DFT results

1. Sr2Be2SnO6 (R-3m): DFT (r2SCAN) distance between the nearest beryllium and oxygen atoms 1.53 angstrom, distance between the nearest tin and oxygen atoms 2.05 angstrom, distance between the nearest strontium and oxygen atoms 2.68 angstrom
2. ScMo3 (Immm): DFT (r2SCAN) shear modulus μ 67.7 GPa, modulus of elasticity in tension 181 GPa, Poisson ratio (ν) 0.34, mass density 8.31 g/cm^3, K 184 GPa, universal anisotropy 0.45
3. Sc5Ni4Ru (P4/mmm, No. 123): DFT (r2SCAN) R(450 nm) 38 %, R(550 nm) 35 %, R(633 nm) 43 %, R(650 nm) 46 %
4. RbNa2Tl3Cl6 (C2/m, No. 12): r²SCAN+rVV10 centre of gravity of the occupied Cl 3p states with respect to the top of the valence band -1.72 eV
5. rubidium hexafluorotitanate (Rb2TiF6) (P63mc, No. 186): DFT (r2SCAN) number of electrons in occupied 4p states per Rb atom 6.0, centre of gravity of the occupied Rb 4p states with respect to the top of the valence band -6.27 eV, number of electrons in occupied 3d states per Ti atom 1.8, centre of gravity of the occupied Ti 3d states with respect to the top of the valence band -2.26 eV, number of electrons in occupied 2p states per F atom 5.6, centre of gravity of the occupied F 2p states with respect to the top of the valence band -1.10 eV
6. LaGdTl6 (P4/mmm): DFT (r2SCAN) number of electrons in occupied 4f states per Gd atom 7.0, occupied Gd 4f band centre relative to EF -5.97 eV, number of electrons in occupied 6s states per Tl atom 1.4, occupied Tl 6s band centre relative to EF -6.21 eV, number of electrons in occupied 6p states per Tl atom 1.7, occupied Tl 6p band centre relative to EF -2.56 eV
7. C8H16BaN4O9S2 (P-1, No. 2): r²SCAN+rVV10 density-of-states mass md* for holes 5.9 m_0, 300 K effective density of valence-band states NV 3.6e+20 per cm³, energy offset between the first and second valence bands 0.02 eV
8. La4Pd10In21 (C2/m, No. 12): DFT (r2SCAN) bare intraband plasma frequency ħω_p 3.33 eV, unscreened plasma energy (minimum over polarisation directions) 1.96 eV, lowest plasmon energy 12.08 eV, quasi-static Q_LSPR (−ε1/ε2) at 633 nm 0.28, solar absorptance of an opaque sample 37 %, visible light transmission (VLT) through a 10 nm film 21 %